Computed values

Task: estimate the rev-vdW-DF2 result for a (11-20) slab of SrPtSb (P-6m2) (9.0 Å thin film).
Answer: density of states within about 0.2 eV of the Fermi energy 0.732 states/eV per atom